DFT results

Formula & Case & Functional & Remark & Result \\
\hline
bare TiN(100) slab & one impact of a neutral 5 eV Cl atom, along the normal, targeting a point 0.1 Å from the highest Ti, on a line 0.10 Å from Ti 0.2 Å under the top and 0.10 Å from N 2.2 Å under the top, slab at 0 K, depths under the host's highest atom (negative = above) & r2SCAN molecular dynamics & the total energy wasn't well conserved; one trajectory, not a mean & kinetic energy carried by the projectile 76.1 fs into the trajectory 1.95 eV; kinetic energy carried by the projectile 97.8 fs into the trajectory 1.29 eV; kinetic energy carried by the projectile 170.7 fs into the trajectory 0.11 eV; kinetic energy carried by the projectile 223.6 fs into the trajectory 2.28 eV; kinetic energy carried by the projectile 292.1 fs into the trajectory 0.05 eV; kinetic energy carried by the projectile 367.6 fs into the trajectory 0.61 eV \\
rearranged form of amorphous Si3N4 with NH2 and NH & one impact of a neutral 25 eV He atom, incident along the normal, on a line that passes 1.12 Å from N 4.2 Å below the top and 0.41 Å from Si 5.2 Å below the top, slab at 0 K, depths below the host's highest atom, negative above it & r2SCAN molecular dynamics & the pseudopotentials make the closest collision's repulsion too low; one trajectory, not a mean; a learned potential made the glass & kinetic energy carried by the projectile 11.7 fs into the trajectory 22.68 eV; kinetic energy carried by the projectile 13.7 fs into the trajectory 18.41 eV; kinetic energy carried by the projectile 17 fs into the trajectory 9.17 eV; kinetic energy carried by the projectile 21.9 fs into the trajectory 13.83 eV; kinetic energy carried by the projectile 31.2 fs into the trajectory 13.02 eV; kinetic energy carried by the projectile 44 fs into the trajectory 13.08 eV \\